Calculated properties

| formula | case | method | remark | result |
|---|---|---|---|---|
| gaseous NiF2 | name: nickel difluoride | r²SCAN-D4//ωB97X-D3(BJ) | not checked against measurements | ionization energy without geometry relaxation 11.78 eV; adiabatic ionisation energy 11.67 eV; vertical electron affinity 2.04 eV; adiabatic electron affinity (AEA) 2.08 eV; vertical detachment energy of the anion 2.34 eV |
| vacuum-separated Hf₀.₅Zr₀.₅O₂ (1̄01) slab containing 8 cation layers and constructed from the monoclinic structure (space group P21/c) | ordering: alternating Hf/Zr planes, biaxial strain: +3%, adsorbates: none | r²SCAN+rVV10 | this method missed its lab check | (d_1,2 − d_bulk)/d_bulk for cation planes numbered from the surface (mean over both sides of the slab) -12.9 %; (d_2,3 − d_bulk)/d_bulk for cation planes numbered from the surface (mean over both sides of the slab) -5.7 %; (d_3,4 − d_bulk)/d_bulk for cation planes numbered from the surface (mean over both sides of the slab) 1.5 %; (d_4,5 − d_bulk)/d_bulk for cation planes numbered from the surface (mean over both sides of the slab) -4.9 % |